First-principles data

We ran r2SCAN on Ag5Au7 (C2/m) and found that its interband ε2 (0.5 eV) is 101, its interband ε2 (0.75 eV) is 28, its interband ε2 (1 eV) is 11, its interband ε2 (1.25 eV) is 5.7, its interband ε2 (1.5 eV) is 3.3 and its interband ε2 (2 eV) is 1.5.
We ran r2SCAN on Y6SbP2Se3 (C2/m) and found that its interband ε2 (3 eV) is 6.4 and its interband ε2 (5 eV) is 8.1.